Calculated properties

## bare W(110), surface W atom (bonded to 10 W, and to Cl of the adsorbate; 0.1 Å above the adsorbate-free surface's top heavy atom; one of 4 alike) beside intact adsorbed TaCl5, coverage 0.88 per nm²
r²SCAN+rVV10 results
remark: partly dissociated, with a bond stretched by over 18%; at best metastable, as a reacted form is lower
shortest W–W bond: 2.70 Å
largest bonded W–W distance: 3.20 Å
bond length between surface W and adsorbate Cl: 2.57 Å

## amorphous In-Ga-O with In:Ga = 3:1, O atom (bonded to 3 In and 1 Ga at 2.02 to 2.64 Å), pristine, quenched model 5
HSE06 on r²SCAN geometries results
remark: such values missed their lab check; a learned potential made the glass
oxygen-17 quadrupolar coupling C_Q: 2.78 MHz

## amorphous Ga-Zn-O with Ga:Zn = 1:5, O atom (bonded to 4 Zn; 3.41 Å from the defect) at an O vacancy (charge 0; the missing O was bonded to 4 Zn; nearest metals Zn at 1.5 Å, Zn at 1.7 Å, Zn at 2.4 Å, Zn at 2.9 Å and Zn at 3.0 Å)
r2SCAN meta-GGA results
remark: not checked against measurements; a learned potential made the glass; includes a lasting rearrangement of the glass; with the core hole its sign may differ
initial-state O 1s binding energy relative to the average for oxygen in the defect-free film: -0.24 eV
O 1s binding energy shift in the initial-state approximation, relative to the same atom without the defect: 0.06 eV

## Al(CH3CH(CH2)CH3)2(Cp)(a) → Al(CH3CH(CH2)CH3)2(a) + Cp(a) on aluminum-terminated NiAl(100)
harmonic transition-state theory on RPBE//rev-vdW-DF2 results
remark: a bond is so stretched that an adsorbate may be little more than its pieces; an adsorbate's ring lies on the surface, and has nearly left its metal; the barrier may be far too high, as the path may not begin at the reactant's lowest pose; the path may not begin at the reactant's pose
log10(k_1/s⁻¹), forward step, T = 200 °C: 2.4
log10(k_1/s⁻¹), forward step, T = 300 °C: 4.2
log10(k_1/s⁻¹), forward step, T = 400 °C: 5.6

## diffusion of the pair of substitutional Mn and a vacancy on Si sites along the (131) twin boundary in C54 TiSi2, in the a<b<c setting
DFT (PBEsol) results
remark: not checked against measurements
energy barrier to migration along [10-1]: 1.41 eV
in-plane diffusion barrier ⊥ [10-1]: 1.92 eV
migration barrier along the easiest direction, referenced to bulk: 0.67 eV
migration barrier in the easiest direction minus the bulk's, plus the segregation energy: -1.19 eV

## germanium (100) surface in the 2×1 reconstruction with one hydrogen atom bonded to each dimer atom, Ti atom (in C6H18N3Ti; bonded to 3 N, and to Ge of the surface) of the adsorbed product of the step Ge-H* + Ti(NMe2)4 → Ge-Ti(NMe2)3* + HNMe2, at a coverage of 0.78/nm²
PBEsol ΔSCF on r²SCAN+rVV10 geometries results
remark: not checked against measurements; the product may have lower forms; less sure, as electrons probably drifted into a level that the hole pulls down; less sure for a transition metal in a compound
core-level Ti 2p3/2 binding-energy shift (relative to Ti bonded to 4 N in gaseous Ti(NMe2)4): -0.40 eV

## amorphous InGaZnO_x (In/Ga/Zn molar ratio 3/2/1), Zn atom (bonded to 5 O; 3.06 Å from the defect) at an O vacancy with one H 2.9 Å away (charge -1; as H on metal; the missing O was bonded to 1 In, 1 Ga and 2 Zn; the metals nearest to the vacant site are Ga at 1.7 Å, In at 1.9 Å, Zn at 2.2 Å, Zn at 2.3 Å and In at 3.6 Å)
r2SCAN meta-GGA results
remark: such values missed their lab check; a learned potential made the glass; it may ionize in a larger cell; metals trap two of the electrons, and in HSE06 such forms are almost never as stable as charge +1
QCC C_Q for Zn-67: -11.3 MHz
EFG asymmetry parameter η: 0.68

## fluorinated β-Ga2O3(010) (2.9 nm⁻² terminal F, 8.7 nm⁻² bridging F), etch step *GaF2 + HCl(g) → *GaF2-Cl + H (on 1 O) (HCl splitting its H-Cl bond), at a site with one Ga that starts bonded to F at 1.75, F at 1.99, O at 1.87, O at 1.87 and O at 2.05 Å, 1.37 nm² cell
HSE06-D3(BJ)//r²SCAN+rVV10 results
remark: the surface is metastable, as it has a lower form
theoretical energy gap E_g of the thin slab with its surface states prior to the reaction: 4.51 eV
pre-reaction highest occupied energy level of the slab with respect to vacuum: -9.85 eV
slab LUMO energy vs. vacuum before the reaction step: -5.34 eV
theoretical gap between the highest occupied and lowest unoccupied levels of the thin slab at the TS, including surface states: 4.47 eV
theoretical band gap of the thin slab with adsorbed products, including surface states: 3.62 eV

## (-111)-oriented monoclinic HfO2 with a hydroxylated surface holding 2.3 terminal OH, 2.3 bridged OH and 2.3 H2O per square nanometre, C atom (in C5HF6O2; bonded to H and 2 C) of reacted hexafluoroacetylacetone (enol) (split into C5HF6O2 (on Hf) and H (on O)), at a coverage of 0.76/nm²
r²SCAN+rVV10 results
remark: other products may be lower
d(C–H): 1.08 Å
shortest C–C bond: 1.39 Å
largest bonded C–C distance: 1.41 Å
height relative to the topmost heavy atom of the surface before adsorption: 2.3 Å

## splitting of Al(C2H5)3* into Al(C2H5)2* and C2H5* on the aluminum-terminated (110) face of Al3Ti already carrying 7.1 adsorbed bromine atoms per square nanometer, surface cell area 1.4 nm²
rev-vdW-DF2 results
remark: this method missed its lab check on clean surfaces' barriers; the surface itself rearranges; the layer has a lower arrangement that the search missed; the search may have missed a lower arrangement of the layer; may include a further rebuilding of the surface; only an estimate, as no saddle converged
E_a from the adsorbed reactant: 1.37 eV

## second reaction intermediate of Si-N bond breaking in the wet etching of SiCN by aqueous OH⁻ (cluster model SiF3-NHSi(CH3)3), 3 further explicit waters, etchant at 1 mol/L, associative path; at this point: adduct
ωB97M-V/SMD//B3LYP-D4 results
Si–N(leaving group) Wiberg bond index: 0.46
charge of the central Si in Knizia's intrinsic atomic orbital scheme: 1.98 e
IAO atomic charge on the departing N atom: -0.94 e
Si-O WBO (newly formed bond): 0.81

## interstitial O near the interface of SiO2 on 4H-SiC(11-20), 0.0 Å into the amorphous SiO2 from interface 1, bonded to 3 Si at charge +2, bonded to 2 Si at charge -2
r2SCAN meta-GGA results
remark: one site in one model; includes a wider rearrangement of the stack; the defect moves or rebonds away from this site; its depth differs with its charge; the same calculation in HSE06 missed its lab check
+2/0 CTL referenced to the 4H-SiC VBM: 0.70 eV

## bare RuAl (110) substrate, O atom (bonded to C; O-C 1.18 Å; one of 2 alike) of intact adsorbed dicobalt hexacarbonyl tert-butylacetylene, at a coverage of 1.00/nm²
r²SCAN ΔSCF on r²SCAN+rVV10 geometries results
remark: not checked against measurements; partly dissociated, with a bond stretched by over 18%; at best metastable, as a reacted form is lower
ΔE_B(O 1s) + Φ(adsorbate-free surface), relative to gaseous Co2(CO)6(HC≡CtBu), O bonded to C: -4.03 eV
initial-state part of the O 1s shift (relative to O bonded to C in gaseous CCTBA, after adding the adsorbate-free surface's work function): -1.33 eV
final-state (screening) part of the O 1s shift (relative to O bonded to C in gaseous CCTBA, after adding the adsorbate-free surface's work function): -2.70 eV

## bare TiN (100) substrate, surface Ti atom (bonded to 5 N and H; 0.1 Å below the adsorbate-free surface's top heavy atom; one of 2 alike) beside intact adsorbed SiH2, at a coverage of 0.86/nm²
r²SCAN ΔSCF on r²SCAN+rVV10 geometries results
remark: its lab check passed, but had no case like this; its calibration, in a metal, may not carry over
Ti 2p3/2 core-level binding energy relative to E_F (calibrated against one experimental peak): 454.79 eV

## Ir(cyclo[CCH2CH2CHCHCH2CH2CH])(MeCp) adsorbed on Ir(100)
r²SCAN+rVV10//rev-vdW-DF2 results
remark: the same calculation in rev-vdW-DF2 missed its lab check; an adsorbate's ring lies on the surface, and has nearly left its metal
formation energy relative to Ir(s), CH4(g) and H2(g): 11.41 eV

## free-standing GeO2(110) thin film (rutile, P42/mnm, 4 cation layers), 2×1 supercell, 4 HF adsorbed on each surface per 36 Å² cell
r²SCAN+rVV10 results
remark: not checked against measurements
mean Bader charge of the cations in cation layer 1, counted inward from the surface and averaged over the two faces: 2.61 e
mean Bader charge of the cations in cation layer 2, counted inward from the surface and averaged over the two faces: 2.59 e

## amorphous SiO2 with a surface concentration of 1.4 free –OH sites/nm², etch step (*O)3Si(OH) + H2O(g) + H2O(g) → (*O)2Si(OH)2 + *OH + H2O(g) (H2O breaking the Si-O back bond, with a second H2O as the proton's relay), reacting Si initially has O nearest neighbors at 1.62, 1.64, 1.64 and 1.66 Å and loses its bond to the one at 1.66 Å, 1.45 nm² cell
r²SCAN+rVV10 results
remark: one patch of a glass that a learned potential made; one site of one small amorphous model; the surface is metastable, as it has a lower form
Si-O distance at the transition state (a bond that the reaction forms): 1.77 Å
O-H distance at the TS (shorter of the two bonds formed): 1.93 Å
transition-state O-H distance, longer of the two bonds made: 2.60 Å
transition-state O-H bond length, shorter of the two bonds broken: 0.97 Å
O···H distance in the TS, longer of the two bonds that break: 1.00 Å
scissile Si–O bond length in the transition structure: 2.27 Å

## sinoite (disilicon dinitride oxide), defect pair of a P dopant on a Si site and a P dopant on a Si site, charge +1, spin 1/2, about C1 symmetry, nucleus: O with 1 P at 1.50 Å, 2.22 Å from the atom with the most spin
HSE06 hybrid DFT results
remark: this charge is never the stable one
a_iso(¹⁷O): -232 MHz
axial component of the ¹⁷O hyperfine tensor, (A∥ − A_iso)/2: -24.4 MHz
e²qQ/h for ¹⁷O: -5.00 MHz
EFG asymmetry parameter η: 0.30
net spin within the atom's Voronoi cell: 0.170 electrons
PAW-sphere s spin population of the atom: 0.026 electrons

## surface reaction Si2H6* → SiH3SiH2* + H* over CoSi(100) (Co/Si termination) at an acac coverage of 2.6 per nm², 1.56 nm² cell, acac: acetylacetonate
r²SCAN+rVV10//rev-vdW-DF2 results
remark: the same calculation in rev-vdW-DF2 missed its lab check on clean surfaces' barriers; the surface itself rearranges; the layer rearranges into a higher form than its reference, and a lower one may exist; it may split as it lands; the slab's lower magnetic state isn't used
E_a from the adsorbed reactant: 0.07 eV

## saturated AlN(10-10) with one Al–OH bond per topmost Al and one N–H bond per topmost N, band of the antisymmetric Al-N stretch of NH bonded to three Al (one mode per cell) at the reacting site after the step O-H* + HfCl4 → O-HfCl3* + HCl, cell area 0.9 nm²
DFT (PBEsol) results
remark: the product may have lower forms
avg. bond length (stretching bonds): 1.882 Å

## the reaction Sc(MeCp)3* → Sc(cyclo[C(CH2)CHCHCHCH])(MeCp)2* + H* on Al/Sc-terminated Al3Sc(111) precovered with 2.0 (MeCp) per nm², 2.03 nm² cell
optB88-vdW//rev-vdW-DF2 results
remark: the same calculation in rev-vdW-DF2 missed its lab check on clean surfaces' barriers; the surface itself rearranges; any barrier to entering the layer is left out
transition-state level on the energy profile, with the gas-phase reactant as zero: -0.33 eV

## wurtzite Zn0.67Mg0.33O with Si on 4.17% of the cation sites and compensating vacancies on 4.17% of the cation sites, stress-free, one quasi-random Zn28Mg16Si2O48 cell
r2SCAN meta-GGA results
remark: not checked against measurements
electromechanical coupling coefficient k_t²: 13.7 %

## amorphous Ga-Zn-O with Ga:Zn = 1:1, Ga atom (bonded to 4 O; 3.85 Å from the defect) (the lower in coupling of 2 such) at an O vacancy (charge +2; the missing O was bonded to 1 Ga and 3 Zn; nearest metals Ga at 2.1 Å, Zn at 2.7 Å, Zn at 2.8 Å, Zn at 2.9 Å and Ga at 3.2 Å)
LAK on r²SCAN geometries results
remark: such values missed their lab check; a learned potential made the glass; includes a lasting rearrangement of the glass
⁷¹Ga quadrupolar coupling constant C_Q: -16.6 MHz

## Cl/Si(100) at a coverage of 10.2 atoms/nm² (starting from the clean p(2×2) buckled-dimer surface), one impact of a neutral 25 eV H atom, incident along the surface normal, aim point 0.1 Å from the topmost Si, trajectory 1.85 Å from Cl (1.0 Å above the top) and 0.10 Å from a top Si, T = 0 K, depth measured down from the topmost host atom (negative above)
r²SCAN molecular dynamics results
remark: the pseudopotentials make the closest collision's repulsion too low; one trajectory, not a mean
ΔPE at 5.5 fs: 4.40 eV
ΔPE at 6.6 fs: 1.02 eV
ΔPE at 7.5 fs: 0.50 eV
ΔPE at 8.5 fs: 0.35 eV
ΔPE at 9.5 fs: 0.48 eV
ΔPE at 50.1 fs: 2.17 eV